DFT results

4H-SiC (P63mc), Mg on Si's site next to a vacancy of C, 4H polytype, charge +1, spin 1/2, on the hexagonal site of Si and the quasi-cubic site of C, about C1 symmetry, nucleus: C with 3 Si at 1.82 to 1.84 Å and 1 Mg at 2.09 Å, 3.39 Å from the atom with the most spin by HSE06 => smallest-magnitude principal value of the ¹³C hyperfine tensor 4.41 MHz, middle principal component of the carbon-13 HFC tensor (ordered by magnitude) 4.70 MHz, largest-magnitude principal value of the ¹³C hyperfine tensor 23.7 MHz, core spin-polarisation contribution to the ¹³C Fermi contact term -6.98 MHz
cubic diamond (carbon), B-vacancy complex (B_C–V_C), charge -1, spin 1, about C3v symmetry, nucleus: C with 4 C at 1.50 to 1.55 Å, 1.5 Å from the atom with the most spin, mean of 6 alike by HSE06 => smallest-magnitude principal value of the ¹³C hyperfine tensor -4.85 MHz, middle principal component of the carbon-13 HFC tensor (ordered by magnitude) -7.81 MHz, largest-magnitude principal value of the ¹³C hyperfine tensor -8.26 MHz, core spin-polarisation contribution to the ¹³C Fermi contact term 0.67 MHz